Computed values

Crystal & Symmetry & System & Method & Remark & Result \\
\hline
rhombohedral Bi$_4$CoRh$_3$Te$_4$ & R3, no. 146 & temperature: 600, bands: hse06, carriers: holes, doping: 19 & AMSET without the carriers' screening of phonons (r2SCAN's bands fitted to HSE06's, with spin-orbit coupling) & - & POP share of the total hole scattering rate at 600 K (pure crystal) 80 %; hole POP scattering rate at 600 K (undoped crystal) 17.6 per ps; AMSET-predicted p-type electrical conductivity at a carrier density of 10¹⁹ cm⁻³ and T = 600 K 385 S/cm; Seebeck coefficient calculated with AMSET at 600 K and a hole concentration of 10¹⁹ cm⁻³ 327 uV/K \\
monoclinic Ba$_2$InUS$_6$ & P2$_1$/c, no. 14 & - & r2SCAN & - & calculated density 5.14 g/cm^3; energy relative to the most stable decomposition products -12 meV/atom; cohesive energy 4.77 eV/atom \\
orthorhombic Ca$_2$Cu$_9$Au & Cmmm, no. 65 & - & phonons alone in r2SCAN, at 300 K & - & r2SCAN electron mean free path at room temperature 16.5 nm \\
triclinic Y$_2$SiO$_4$(CO$_3$) & P$\bar{1}$, no. 2 & - & r2SCAN & - & formation energy from the elements -3.11 eV/atom \\
rhombohedral Cr$_5$O$_{12}$ & R$\bar{3}$, no. 148 & temperature: 300 & Boltzmann equation in r2SCAN+U & - & r2SCAN+U average phonon linewidth-to-frequency ratio at room temperature 6.6 % \\
NaCuSiS3 & Cc & - & r2SCAN & - & formation energy from the elements -0.84 eV/atom \\
cubic Cs$_4$SiTe$_4$ & P$\bar{4}$3n, no. 218 & temperature: 300 & Boltzmann equation in PET-MAD, on a structure that the potential relaxed and DFT didn't & - & ratio of coherences' conductivity κ$_C$ to total lattice thermal conductivity at room temperature (Boltzmann equation, machine-learned force field) 33.65 %; 4ph share of the total scattering rate of heat-carrying phonons at room temperature (phonon BTE with an ML potential) 6.0 %; cutoff MFP giving half of the total lattice thermal conductivity at room temperature by the BTE with a machine-learned force field 26.0 nm; lattice thermal conductivity along the a axis at room temperature from the Boltzmann transport equation with a machine learning interatomic potential 0.46 W/m-K; bb component of the lattice thermal conductivity tensor at room temperature (BTE with MLIP force constants) 0.46 W/m-K; lattice contribution to the c-axis thermal conductivity at room temperature from Boltzmann transport theory with a machine learning potential (MLP) 0.46 W/m-K \\
monoclinic La$_2$(SeO$_3$)$_3$ (lanthanum selenite) & Cc, no. 9 & - & r2SCAN & - & magnetic moment 0.00 Bohr magnetons per atom \\
tetragonal GaBF$_4$ & I$\bar{4}$2m, no. 121 & - & HSE06 with spin-orbit coupling where it matters, at 300 K & - & HSE06 electron DOS mass 2.24 m0 \\
Mg3WN4 & Pmn21 & - & r2SCAN & - & compression modulus 130 GPa \\
trigonal LaAlN$_2$ & P3$_1$21, no. 152 & - & r2SCAN & - & calculated density 5.50 g/cm^3; energy relative to the most stable decomposition products 0 meV/atom; cohesive energy 5.87 eV/atom \\
SnONH & C2/m & - & r2SCAN+rVV10, quasi-harmonic to first order & - & c-axis CTE at room temperature (r2SCAN) 4.3 ×10⁻⁶ K⁻¹ \\
NaCuAl4As2 & R-3m & - & r2SCAN & - & magnetic moment 0.00 Bohr magnetons per atom \\
trigonal Li$_2$VO$_2$F (lithium vanadium oxyfluoride) & P$\bar{3}$m1, no. 164 & temperature: 300 & Boltzmann equation in r2SCAN+U & without scattering by spins & average lattice thermal conductivity at room temperature from the Boltzmann transport equation with r2SCAN+U 7.55 W/m-K; smallest principal value of the r2SCAN+U lattice thermal conductivity tensor at room temperature 3.51 W/m-K; ratio of the largest to the smallest principal lattice thermal conductivity at room temperature in r2SCAN with a Hubbard U correction 2.8 \\
BeWO4 & I41/amd & - & HSE06 & - & volume 8.9 Å³/atom \\
OsIr7Al8 & Pm-3m & - & PBEsol & - & magnetic moment 0.00 Bohr magnetons per atom \\